## manganese gallium selenide MnGaSe₃ (space group #62)
r²SCAN results
average phonon frequency of the Mn atoms: 170 cm^-1
average phonon frequency of the Ga atoms: 172 cm^-1
average phonon frequency of the Se atoms: 135 cm^-1

## Gd2NBr3 (space group P-1)
r²SCAN+rVV10 and HSE06 results
wavenumber of the most intense infrared band: 406 cm^-1
infrared intensity IIR of the strongest IR-active phonon: 1165 km/mol
ΣI_IR: 3193 km/mol
maximum polar LO phonon wavenumber: 601 cm^-1

## YAl intermetallic (space group #63)
r²SCAN results
Y RMS displacement per axis at 0 K: 0.042 Å
Al RMS displacement per axis at 0 K: 0.055 Å

## barium terbium nickel oxide BaTb₂NiO₅ (space group #71), evaluated at temperature T = 300 K
r²SCAN+U results
cubic force at classical thermal amplitudes (% of harmonic): 15
four-phonon share of heat-carrying phonon scattering in per cent: 12
percentage contribution of tunneling to thermal conductivity: 13

## spinel MnFe₂O₄ (space group #227), evaluated at temperature T = 600 K
r²SCAN+U results
phonon frequency at 50% of cumulative κ_lat (grain size 100 nm): 88 cm^-1
phonon frequency at 90% of cumulative κ_lat (grain size 100 nm): 244 cm^-1

## ZrSe2S (space group P21/m), at 300 K
r²SCAN+rVV10 results
lattice thermal conductivity (kL): 3.0 W/m·K
isotopically pure lattice thermal conductivity: 3.1 W/m·K
lattice thermal conductivity of a polycrystal with 100 nm grains: 2.5 W/m·K
thermal diffusivity α (lattice only): 1.8 mm²/s
CV/V: 1.69 MJ/(m³ K)
heat-capacity-weighted anharmonic linewidth (% of frequency): 3.3

## Pt3Te2 (space group R32)
r²SCAN results
high-energy cut-off of the phonon spectrum: 23 meV

## Cu2ZnSnTe2Se2 (space group C2)
HSE06 with spin–orbit coupling results
undoped conductivity-to-relaxation-time ratio in the third most conductive principal direction at room temperature: 4.5e-05 ×10¹⁸ per Ω m s
undoped conductivity-to-relaxation-time ratio in the third most conductive principal direction at 600 K: 0.019 ×10¹⁸ per Ω m s
undoped conductivity-to-relaxation-time ratio in the third most conductive principal direction at 900 K: 0.20 ×10¹⁸ per Ω m s

## CuAlSiSe₄ (space group #82), evaluated at temperature T = 600 K
r²SCAN results
lattice thermal conductivity along the a axis: 2.6 W/m·K
lattice thermal conductivity κl in the b direction: 2.6 W/m·K
lattice thermal conductivity κl in the c direction: 3.4 W/m·K

## SrHf(PO4)2 (space group C2/m)
r²SCAN results
theoretical smallest direct band-gap energy Eg,dir: 5.40 eV
theoretical band gap including spin-orbit coupling: 5.38 eV

## barium calcium tantalum oxide Ba₃CaTa₂O₉ (space group #164), holes
HSE06 with spin–orbit coupling results
(PF/τ)_max (300 K): 33 ×10¹⁰ W/(m K² s)
(PF/τ)_max (600 K): 48 ×10¹⁰ W/(m K² s)
(PF/τ)_max (900 K): 54 ×10¹⁰ W/(m K² s)

## magnesium cadmium oxide MgCdO₂ (space group #8)
r²SCAN results
remark: signs depend on the cell's orientation
ionic Pockels tensor component r42^ion: 0.21 pm/V
ionic Pockels tensor component r23^ion: 0.20 pm/V
ionic Pockels tensor component r11^ion: -0.29 pm/V
ionic Pockels tensor component r31^ion: 0.73 pm/V
ionic Pockels tensor component r53^ion: 0.59 pm/V
ionic Pockels tensor component r21^ion: 0.11 pm/V

## BaBOF₃ (space group #14), holes
HSE06 with spin–orbit coupling results
remark: The holes are so heavy that they may hop rather than move in bands, which the calculation assumes
Seebeck coefficient S at T = 900 K and doping concentration 1e+18 cm⁻³: 831 μV/K
Seebeck coefficient S at T = 900 K and doping concentration 1e+19 cm⁻³: 632 μV/K
Seebeck coefficient S at T = 900 K and doping concentration 1e+20 cm⁻³: 434 μV/K
Seebeck coefficient S at T = 900 K and doping concentration 1e+21 cm⁻³: 237 μV/K

## Cs2TlFeF6 (space group Fm-3m)
r²SCAN+U results
Cs RMS displacement per axis at 0 K: 0.050 Å
Tl RMS displacement per axis at 0 K: 0.040 Å
Fe RMS displacement per axis at 0 K: 0.043 Å
F RMS displacement per axis at 0 K: 0.088 Å

## MgInVO4 (space group P4122), at 300 K
r²SCAN+U results
lattice thermal conductivity along the a axis: 17 W/m·K
lattice thermal conductivity κl in the b direction: 17 W/m·K
lattice thermal conductivity κl in the c direction: 18 W/m·K

## lithium gold fluoride LiAuF₆ (space group #148)
r²SCAN results
heat of formation: -1.64 eV atom⁻¹